compound  symmetry  case  method  result
cubic BaFeO3  Pm-3m  -1.5% isotropic strain within the (001) plane  DFT-HSE06  density of states within about 0.2 eV of the Fermi level 0.088 states/eV per atom; spin polarisation near the Fermi level 100 %; largest spin moment on one atom 3.686 μB; energy relative to the unstrained cell 4.835 meV/atom; mean in-plane stress, positive in tension -4.268 GPa
rhombohedral CaHfSb2  R3m  using the CaTiSb2 cell parameters  optB86b-vdW  density of states within about 0.2 eV of the Fermi level 0.276 states/eV per atom; mean Fermi velocity 5.987 10⁵ m/s